Computed values

RPBE//rev-vdW-DF2 gives Ru(CO)4 adsorbed on Ru(0001) precovered with 10.1 O per nm² (1.59 nm² cell) (remark: the same calculation in rev-vdW-DF2 missed its lab check on clean surfaces; a ligand is bound by another atom than usual; an adsorbed state may be short-lived; it may split as it lands; the clean surface's cell may differ in width) a change in adsorption energy from the clean surface (positive if weaker) of 1.50 eV.
r²SCAN predicts that the 15 O atoms (those within 4 Å of the defect) at an O vacancy holding two H (charge 0; as two H on metals; the missing O was bonded to 1 In and 2 Ga; nearest metals Ga at 1.9 Å, Ga at 2.0 Å, In at 2.5 Å, In at 3.1 Å and In at 3.3 Å) in amorphous InGaO_x (In/Ga = 2/1) (remark: not checked against measurements; a learned potential made the glass) has a mean initial-state O 1s binding-energy shift (relative to the same atoms without the defect) of 0.01 eV.
r2SCAN ΔSCF on r2SCAN+rVV10 geometries gives an F atom (bonded to Ta; accepting an H bond from O; one of 4 alike) of intact adsorbed TaF5 on silylated SiO2 (α-cristobalite, (101) face) with 2.4 –OSi(CH₃)₃ and 2.4 residual OH per nm² (coverage 0.61 per nm²) (remark: its lab check passed, but had no case like this; one of several forms of this termination) a core-level F 1s binding energy (from the vacuum level of the adsorbate-free surface, calibrated to one measured line) of 690.64 eV.
DD-r2SCAN predicts that O on N's site next to a vacancy of N in beta-Si3N4 (P63/m) (on the N site with 3 Si neighbours at a mean 1.73 Å and the N site with 3 Si neighbours at a mean 1.74 Å, net spin 0 μB at charge +2 and 1 μB at charge +1, in a metastable form at charge +2) (remark: one charge is never the lowest (negative U); the pair isn't bound at some charges) has a transition level above valence band (+2/+1) of 2.29 eV and a transition level below conduction band (+2/+1) of 4.66 eV.
HSE06 on r2SCAN geometries predicts that an O atom (bonded to 2 In and 2 Ga; 3.51 Å from the defect) at an O vacancy (charge 0; the missing O was bonded to 1 In, 1 Ga and 2 Zn; nearest metals Zn at 1.7 Å, In at 1.7 Å, Zn at 1.8 Å, Ga at 2.4 Å and Ga at 3.6 Å) in amorphous In-Ga-Zn oxide (In:Ga:Zn = 1:4:1) (remark: such values missed their lab check; a learned potential made the glass) has a quadrupole coupling C_Q of ¹⁷O of -3.07 MHz.
PBEsol predicts that substitutional Mn on the Ni sublattice at the NiAl(110)/N-terminated wurtzite AlN(000-1) coincidence interface (one solute atom per 0.93 nm², matched at 8:11 surface cells, rotated by 12.4°, AlN strained by 3.7% and -2.7%) (remark: the same calculation in r2SCAN missed its lab check; an idealized interface, with no sites tried inside the AlN; the conductor would break within itself first) has a Rice-Wang change in the work of separation per solute atom (negative if embrittling) (solute on the NiAl fracture surface) of -0.24 eV.
r2SCAN on r2SCAN+rVV10 geometries predicts that the reaction Si-Si + HCl → Si-Cl + H-Si of one molecule with one Si-Si bond in amorphous Si52N56H16 (a model of Si-rich SiN:H at 13 at.% H concentration) (at one 2.41 Å bond picked as typical, with the attacked Si bonded to 1 H, 2 N and 1 Si, and the leaving Si to 3 N and 1 Si at angles of 107°, 110° and 111° to the bond) (remark: the same calculation in r2SCAN+rVV10 missed its lab check on reaction energies; the glass is a bond-switching model) has a reaction energy (from the free gas and the empty glass, negative if favourable) of 0.58 eV.
r²SCAN predicts that an In atom (bonded to 6 O at 2.04 to 2.53 Å) in non-crystalline In2O3 (defect-free, quenched sample 6) (remark: such values missed their lab check, which had only other elements; a learned potential made the glass; the sign means little, as η is near 1) has a quadrupole coupling C_Q of ¹¹⁵In of 209 MHz and a field-gradient asymmetry η of 0.93.
r²SCAN gives the S_O–Zn_Ga pair in beta-Ga2O3 (#12) (charge +3, on the Ga site with 6 O at 1.94 to 2.08 Å and the O site with 4 Ga at 1.87 to 2.07 Å) (remark: such values missed their lab check) an initial-state O 1s binding-energy shift from the perfect crystal (one atom 3.7 Å from the defect's centre) of 0.86 eV and an initial-state O 1s binding-energy shift from the perfect crystal (one atom 4.0 Å from the defect's centre) of 1.03 eV.
PBEsol predicts that the Li_C defect in 4H-SiC (4H polytype, quasi-cubic (k) C site, charge +1, Li relaxed off the site, like an interstitial beside a vacancy) (remark: from a small supercell, whose images affect the defect strongly) has a distance from Li to C (the nearest C among the neighbors of Li and of its starting site) of 1.90 Å, a distance from Li to C (the 2nd to 3rd nearest C among the neighbors of Li and of its starting site) of 1.95 Å, a distance from Li to Si (the 2 nearest Si among the neighbors of Li and of its starting site) of 2.22 Å, a distance from Li to Si (the 3rd to 4th nearest Si among the neighbors of Li and of its starting site) of 2.32 Å, a distance from Li to Si (the 5th nearest Si among the neighbors of Li and of its starting site) of 2.34 Å and a distance from Li to Si (the 6th nearest Si among the neighbors of Li and of its starting site) of 2.35 Å.
PBE0-D3(BJ)/SMD//B3LYP-D4 predicts that the water-induced splitting of the Si–N linkage of Si(NH2)2(OH)-NHSiH3 (a molecular model of silicon nitride) in aqueous media (2 further explicit waters, in pure water, associative path) (remark: this method missed its lab check; in ωB97M-V/SMD it lies below a neighboring minimum, so is no barrier from that side) has a Gibbs energy of the third transition state relative to the separated reactants (H transfer, 25 °C) of 25.7 kJ/mol.
B2GP-PLYP-D3(BJ)//ωB97X-D3(BJ) predicts that the gas-phase ion-pair formation e⁻ + WO(NMe2) → WO⁻ + NMe2⁺ (rearranged) + e⁻ (remark: not checked against measurements) has a thermochemical threshold energy at 0 K of 8.49 eV.
rev-vdW-DF2 gives the reaction SiH2I2* → SiHI2* + H* on Ni-terminated δ-Ni2Si(100) (axes b < a < c) precovered with 22.9 Ni per nm² (1.05 nm² cell) (remark: this method missed its lab check on clean surfaces' barriers; an adsorbed state may be short-lived; the saddle is mainly another motion than the bond's breaking; further bonds break past the saddle) a reverse activation barrier from the separately adsorbed products of 1.81 eV.
r2SCAN+rVV10 gives a polar Pca2_1 HfO2(001) slab between the Ti faces of two TiN(111) electrodes shorted together (8 cation planes thick, rock-salt TiN strained to fit the film, abrupt single-domain model, polarization counted from cubic fluorite, with 1/2 O added and 1/2 H added for each outermost cation at its top interface, polarized toward the top interface) (remark: not checked against measurements) a shift of the top interface's electron barrier from the stoichiometric interface's of -0.13 eV.
HSE06 gives oxygen vacancy with incorporated sulfur near the interface between amorphous HfO2 and the amorphous Al2O3 beneath it (0.1 Å into the amorphous Al2O3 from interface 1) (remark: one site in one model; its depth differs with its charge; this method missed its lab check) an isotropic S-33 hyperfine coupling of the atom with the most spin (charge state +3) of 19.2 MHz.
HSE06 predicts that Mg on Ga's site next to Si on Ga's site in wurtzite GaN (P63mc) (in its lowest form at each charge) (remark: not checked against measurements) has a relaxation volume (charge 0) of -2.8 Å³, a slope of the formation energy with tensile biaxial strain in the (001) plane (charge 0) of 35 meV/%, a slope of the formation energy with tensile strain under uniaxial stress along [100] (charge 0, minimum over orientations) of 1 meV/% and a slope of the formation energy with tensile strain under uniaxial stress along [100] (charge 0, maximum over orientations) of 18 meV/%.